Simulation summary

[r2SCAN] BaCu2Si2 (barium copper silicide) [No. 139]: zz component of the Ba electric-field-gradient tensor in its principal axis system = 2.44 ×10²¹ V/m², electric field gradient asymmetry η at the barium nucleus = 0.00, magnitude of the Ba quadrupole coupling constant = 13.9 MHz, highest-frequency Ba NQR line = 6.95 MHz, zz component of the Cu electric-field-gradient tensor in its principal axis system = 0.20 ×10²¹ V/m², electric field gradient asymmetry η at the copper nucleus = 0.00
[r2SCAN] Ti5P2 (titanium phosphide) [No. 15]: zz component of the P electric-field-gradient tensor in its principal axis system = 2.44 ×10²¹ V/m², electric field gradient asymmetry η at the phosphorus nucleus = 0.65
[r2SCAN] CaSc(BO3)2 [R-3]: zz component of the Ca electric-field-gradient tensor in its principal axis system = -1.67 ×10²¹ V/m², electric field gradient asymmetry η at the calcium nucleus = 0.00, magnitude of the Ca quadrupole coupling constant = 1.65 MHz, highest-frequency Ca NQR line = 0.353 MHz, zz component of the Sc electric-field-gradient tensor in its principal axis system = -1.60 ×10²¹ V/m², electric field gradient asymmetry η at the scandium nucleus = 0.00
[r2SCAN+rVV10] Tb7RuI12 [R-3]: zz component of the Ru electric-field-gradient tensor in its principal axis system = 12.2 ×10²¹ V/m², electric field gradient asymmetry η at the ruthenium nucleus = 0.00, magnitude of the Ru quadrupole coupling constant = 136 MHz, highest-frequency Ru NQR line = 40.7 MHz
[r2SCAN] Y4GaBi [C2/c]: zz component of the Ga electric-field-gradient tensor in its principal axis system = 7.69 ×10²¹ V/m², electric field gradient asymmetry η at the gallium nucleus = 0.06, magnitude of the Ga quadrupole coupling constant = 31.8 MHz, highest-frequency Ga NQR line = 15.9 MHz, zz component of the Bi electric-field-gradient tensor in its principal axis system = 21.3 ×10²¹ V/m², electric field gradient asymmetry η at the bismuth nucleus = 0.66
[r2SCAN] Sr-Pd-Al compound SrPdAl [No. 129]: zz component of the Sr electric-field-gradient tensor in its principal axis system = 2.52 ×10²¹ V/m², electric field gradient asymmetry η at the strontium nucleus = 0.00, magnitude of the Sr quadrupole coupling constant = 18.5 MHz, highest-frequency Sr NQR line = 3.09 MHz, zz component of the Al electric-field-gradient tensor in its principal axis system = -0.54 ×10²¹ V/m², electric field gradient asymmetry η at the aluminum nucleus = 0.00
[r2SCAN] Ni-Pt-Cu compound NiPtCu2 [No. 12]: zz component of the Ni electric-field-gradient tensor in its principal axis system = -4.78 ×10²¹ V/m², electric field gradient asymmetry η at the nickel nucleus = 0.12, magnitude of the Ni quadrupole coupling constant = 18.7 MHz, highest-frequency Ni NQR line = 9.39 MHz, zz component of the Cu electric-field-gradient tensor in its principal axis system = -1.56 ×10²¹ V/m², electric field gradient asymmetry η at the copper nucleus = 0.31
[r2SCAN] Sr2PtRuO6 (strontium platinum ruthenium oxide) [No. 12]: zz component of the Sr electric-field-gradient tensor in its principal axis system = -6.24 ×10²¹ V/m², electric field gradient asymmetry η at the strontium nucleus = 0.51, magnitude of the Sr quadrupole coupling constant = 46.0 MHz, highest-frequency Sr NQR line = 7.50 MHz, zz component of the Ru electric-field-gradient tensor in its principal axis system = -15.6 ×10²¹ V/m², electric field gradient asymmetry η at the ruthenium nucleus = 0.14